DFT results

orthorhombic ordered Ge0.25Si0.75 [No. 44], +0.5% (010) biaxial strain; PBEsol; lowest optical phonon at the zone centre (negative if imaginary) 71.17 cm⁻¹
orthorhombic Al6NbTa2 [No. 21]; PET-OMat-S (machine-learned potential); lowest optical phonon at the zone centre (negative if imaginary) -88.10 cm⁻¹
tetragonal ordered In0.5Ga0.5N [No. 115]; LDA; lowest optical phonon at the zone centre (negative if imaginary) 149.6 cm⁻¹
trigonal ordered W0.5Mo0.5S1.5Se0.5 [No. 156], +2% (0001) biaxial strain, out-of-plane dimension fixed; PBE+D3(BJ); lowest optical phonon at the zone centre (negative if imaginary) 27.86 cm⁻¹; mean electronic relative permittivity 12.73; long-wavelength refractive index (mean over directions) 3.568
tetragonal CsGeFI2 [No. 123]; PBEsol; lowest optical phonon at the zone centre (negative if imaginary) -296.0 cm⁻¹
tetragonal indium monosulfide [No. 140]; r2SCAN+SOC; lowest optical phonon at the zone centre (negative if imaginary) -52.59 cm⁻¹
tetragonal BaFCl [No. 129]; CHGNet 0.3.0 (machine-learned potential); lowest optical phonon at the zone centre (negative if imaginary) 66.52 cm⁻¹
θ-CuGa2 [P4/mmm], -1.5% biaxial strain in the (001) plane; PBEsol; lowest optical phonon at the zone centre (negative if imaginary) 70.22 cm⁻¹